r²SCAN-D4//PBE0-D3(BJ) run on gas-phase reaction SnCl2(OH2) → SnCl2 + H2O (remark: not checked against measurements) finished: BDE at 298 K = 68.1 kJ/mol
r²SCAN-D4//PBE0-D3(BJ) run on gas-phase reaction LaHCl2 → LaCl2 + H (remark: not checked against measurements) finished: BDE at 298 K = 280.9 kJ/mol
ωB97M-V//PBE0-D3(BJ) run on gas-phase reaction Ti(C5Me5)(OtBu)3 → Ti(C5Me5)(OtBu)2 + OtBu (remark: not checked against measurements) finished: BDE at 298 K = 351.3 kJ/mol, Gibbs free energy of reaction at 298 K and 1 bar = 287 kJ/mol, Gibbs free energy of reaction at 500 K and 1 bar = 242 kJ/mol, Gibbs free energy of reaction at 700 K and 1 bar = 198 kJ/mol
ωB97M-V//PBE0-D3(BJ) run on gas-phase reaction InHF2 → InF2 + H (remark: not checked against measurements) finished: BDE at 298 K = 291.6 kJ/mol, Gibbs free energy of reaction at 298 K and 1 bar = 258 kJ/mol, Gibbs free energy of reaction at 500 K and 1 bar = 235 kJ/mol, Gibbs free energy of reaction at 700 K and 1 bar = 211 kJ/mol
CCSD(T)//PBE0-D3(BJ) run on gas-phase reaction CF2Cl2 → CFCl2 + F finished: BDE at 298 K = 475.2 kJ/mol
ωB97M(2)//PBE0-D3(BJ) run on gas-phase reaction RuCpCl(CO)2 → RuCpCl(CO) + CO (remark: this method missed its lab check) finished: BDE at 298 K = 154.9 kJ/mol
r²SCAN-D4//PBE0-D3(BJ) run on the gas-phase reaction SiCl3(NEt2) → SiCl2(NEt2) + Cl finished: BDE at 298 K = 447.5 kJ/mol
ωB97M-V//PBE0-D3(BJ) run on gas-phase reaction Cr(thd)3 → Cr(thd)2 + thd, thd: 2,2,6,6-tetramethyl-3,5-heptanedionato (remark: not checked against measurements) finished: BDE at 298 K = 350.0 kJ/mol, Gibbs free energy of reaction at 298 K and 1 bar = 277 kJ/mol, Gibbs free energy of reaction at 500 K and 1 bar = 226 kJ/mol, Gibbs free energy of reaction at 700 K and 1 bar = 175 kJ/mol